Calculated properties

[PBE] ordered Si₀.₅Sn₀.₅ (F4̄3m, #216), neutral Li interstitial defect (Liᵢ), 32-atom supercell, Si-rich conditions (remark: doubtful: it includes the strain energy of another functional's geometry): formation energy = 0.2 eV
[PBE] WC-type CTa(112̄0) surface, 7.6 Å thin film: surface energy = 2.5 J/m2; vs measured: CTa (phase not stated): mean surface energy = 1.29 J/m² (1373 K)
[AM05] O₂Si(110) surface (I4̄, #82), 18.8 Å thin film: electron affinity = 4.2 eV; vs measured: O2Si (phase not stated): electron affinity = 0.9 eV
[rev-vdW-DF2] CdMgSSe (P3m1, #156), neutral antisite Mg on the Cd sublattice (Mg_Cd), periodic cell with 36 atoms: computed widest gap near the Fermi level = 1.448 eV, computed gap between filled and empty levels = 1.448 eV